Calculated properties

[DFT-PBEsol] Cr3AlB4 [Pmmm], +3% uniaxial strain along [010], other dimensions held: calculated band-gap energy = 0.00 eV
[PW91] ordered In0.5Al0.5P [P-4m2], biaxial ε_∥ = +0.8%, (001) plane: average volume per atom = 23.9 A^3/atom
[DFT-PBE] FeCoNi2 [Pmm2], biaxial ε_∥ = -2%, (001) plane: magnetic moment = 1.35 Bohr magnetons per atom
[GFN1-xTB (tight binding)] AlB3N4 [Imm2], under 2 GPa pressure: CBM effective mass = 0.85 m_0
[SevenNet-l3i5 (machine-learned potential)] Ga2AlInSe6 [Cm]: G_VRH = 10.67 GPa, VRH Young's modulus = 27.05 GPa, Poisson's ratio from the Hill-averaged bulk and shear moduli = 0.268, polycrystalline longitudinal sound velocity = 2.674 km s⁻¹, S-wave velocity of the polycrystalline material = 1.506 km s⁻¹, elastic-constant Debye temperature T_D = 167.0 K
[DFT-r2SCAN] Fe3Co3Cd2C2 [P4mm]: density of states N(E) averaged over approximately E_F ± 0.2 eV = 0.702 states/eV per atom, spin polarization near E_F = -56.14 %, maximum spin magnetic moment on a single atom = 2.352 μ_B
[DFT-PBEsol] Ga3PSb2 [P3m1], +3% strain applied along the [11-20] axis: density of states N(E) averaged over approximately E_F ± 0.2 eV = 0.048 states/eV per atom, strain-induced change in total energy = 5.660 meV per atom, uniaxial stress (tension positive) = 2.426 GPa
[DFT-PBE] Ba2ZrSnO6 [P4/mmm], cell parameters taken from Pb2ZrSnO6: CBM effective mass = 0.31 m_0
[MACE-MPA-0 (machine-learned potential)] Si3C [P3m1], at 1.5 GPa: average volume per atom = 14.4 A^3/atom
[DFT-PBEsol] Pb2ZrSnO6 [P4/mmm]: theoretical density = 8.672 g cm⁻³, mean NN distance = 2.207 Å, lattice constant a = 4.115 Å, lattice parameter c = 8.145 Å, mean distance between the lead site and the 12 closest atoms = 2.900 Å
[DFT-r2SCAN] tin(IV) sulfide, two-dimensional (2D) nanosheet, strained +3% along both in-plane axes: ionisation energy = 7.31 eV
[DFT-PBEsol] ordered Sn0.125Si0.875C [P3m1]: average volume per atom = 11.0 A^3/atom